Calculated properties

compound & symmetry & case & method & remark & result \\
\hline
WTa & Cmmm & Mo(W) center, x_Mo = 25% & AM05+SOC & - & density of states within about 0.4 eV of the Fermi level 0.708 states/eV per atom \\
D023 Al₃Hf & - & Ta(Hf) center, x_Ta = 25% & DFT (PBEsol) & - & density of states within about 0.4 eV of the Fermi level 0.325 states/eV per atom \\
Al₂Zr₅C₃ & C2/m & N(C) center (site 2 of 2), on 1 of 9 sublattice sites & DFT (PBEsol) & - & density of states within about 0.4 eV of the Fermi level 0.332 states/eV per atom \\
AlB2-type MgB₂ & P6/mmm & - & DFT-LDA & - & density of states within about 0.4 eV of the Fermi level 0.226 states/eV per atom \\
TiTaNb2N4 & P3m1 & neutral N vacancy (next to 3 Nb and 3 Ta), 32-atom cell & r2SCAN meta-GGA & - & density of states within about 0.4 eV of the Fermi level 0.336 states/eV per atom \\
GaPtMn & P6₃/mmc & Ti(Mn) center, x_Ti = 25% & PW91 & - & density of states within about 0.4 eV of the Fermi level 0.571 states/eV per atom; spin polarisation near the Fermi level -16.71 %; net spin moment of the cell 9.365 μB; largest spin moment on one atom 3.298 μB \\
hexagonal ReB2 & P63/mmc & S substituting for B, 1 in 16 & r2SCAN meta-GGA & - & density of states within about 0.4 eV of the Fermi level 0.152 states/eV per atom \\
TaMoS2Se2 & P-6m2 & Nb substituting for Ta, 1 in 4 & optB88-vdW & doubtful & density of states within about 0.4 eV of the Fermi level 0.402 states/eV per atom \\
NiPdSi & P6̄2m & Pt(Pd) center, x_Pt = 11.1% & r2SCAN meta-GGA & - & density of states within about 0.4 eV of the Fermi level 0.232 states/eV per atom \\
SnGePAs & Cm & - & DFT (PBEsol) & - & density of states within about 0.4 eV of the Fermi level 0.282 states/eV per atom \\
Ru & Fm3̄m & neutral V(Ru) center, 27-atom simulation cell & DFT (PBE) & - & density of states within about 0.4 eV of the Fermi level 1.121 states/eV per atom \\
HfW2NbO8 & P2/m & - & DFT (PBEsol) & - & density of states within about 0.4 eV of the Fermi level 0.445 states/eV per atom \\
Hf4TaC5 & I4/m & Cl substituting for C (next to 4 Hf and 2 Ta), 20% Cl & DFT (PBEsol) & - & density of states within about 0.4 eV of the Fermi level 0.388 states/eV per atom \\
Ir₂TaZrSi₂ & Pmn2₁ & neutral V(Ir) center (site 2 of 2), 24-atom simulation cell & r2SCAN meta-GGA & - & density of states within about 0.4 eV of the Fermi level 0.479 states/eV per atom \\
Sn2Ge5Si & R3m & neutral Ge-on-Sn antisite (next to 4 Ge), 32-atom cell & DFT (PBEsol) & - & density of states within about 0.4 eV of the Fermi level 0.075 states/eV per atom \\
Ag & Fm-3m & - & r²SCAN+SOC & doubtful & density of states within about 0.4 eV of the Fermi level 0.257 states/eV per atom \\
PtLiF₆ & R3̄ & - & DFT (PBEsol) & - & density of states within about 0.4 eV of the Fermi level 0.599 states/eV per atom \\
Li2AgSn & Fm-3m & - & PBEsol+D3(BJ) & - & density of states within about 0.4 eV of the Fermi level 0.297 states/eV per atom \\
PtNi3Ge2Si2 & Pm & Cu substituting for Ni (site 6 of 6), 16.7% Cu & RPBE & - & density of states within about 0.4 eV of the Fermi level 0.324 states/eV per atom \\
CoTaSb & F4̄3m & neutral Co(Ta) center, 24-atom simulation cell & DFT (PBEsol) & - & density of states within about 0.4 eV of the Fermi level 0.792 states/eV per atom; spin polarisation near the Fermi level -22.27 %; net spin moment of the cell 0.955 μB; largest spin moment on one atom 1.148 μB \\
NbTi₃CN₃ & R3m & - & r2SCAN meta-GGA & - & density of states within about 0.4 eV of the Fermi level 0.373 states/eV per atom \\
cubic ZrN & - & neutral V(Zr) center, 32-atom simulation cell & vdW-DF-cx & - & density of states within about 0.4 eV of the Fermi level 0.327 states/eV per atom \\
WTaS₄ & Pmma & - & LDA (VWN) & - & density of states within about 0.4 eV of the Fermi level 0.412 states/eV per atom \\
WTaTiN₃ & P3m1 & - & r2SCAN meta-GGA & - & density of states within about 0.4 eV of the Fermi level 0.252 states/eV per atom \\
In6N5P & P3m1 & - & TPSS & - & density of states within about 0.4 eV of the Fermi level 0.068 states/eV per atom \\
Al₂CuNi & Cm & Fe(Cu) center, x_Fe = 25% & DFT (PBE) & - & density of states within about 0.4 eV of the Fermi level 0.353 states/eV per atom; spin polarisation near the Fermi level -13.16 %; net spin moment of the cell 0.929 μB; largest spin moment on one atom 1.151 μB \\
CuNiY₂Mg & Cmmm & - & DFT-LDA & - & density of states within about 0.4 eV of the Fermi level 0.728 states/eV per atom \\
ZnPtY₂ & P4/mmm & In(Zn) center, on 1 of 8 sublattice sites & r2SCAN meta-GGA & - & density of states within about 0.4 eV of the Fermi level 0.535 states/eV per atom \\
LuH₂ & I4/mmm & Y(Lu) center, biaxial ε_∥ = -2% on (001), doping level 1/8 & rev-vdW-DF2 & - & density of states within about 0.4 eV of the Fermi level 0.196 states/eV per atom \\
NbMoSe2Te2 & P-6m2 & - & DFT-LDA & doubtful & density of states within about 0.4 eV of the Fermi level 0.513 states/eV per atom \\
Ti₂P & P31m & Se(P) center (site 2 of 2), on 1 of 9 sublattice sites & LAK & doubtful & density of states within about 0.4 eV of the Fermi level 0.731 states/eV per atom \\
MnFeNi6 & Fm-3m & Co substituting for Ni, 1 in 24 & DFT (PBEsol) & - & density of states within about 0.4 eV of the Fermi level 0.877 states/eV per atom; spin polarisation near the Fermi level -21.03 %; net spin moment of the cell 39.8 μB; largest spin moment on one atom 3.055 μB \\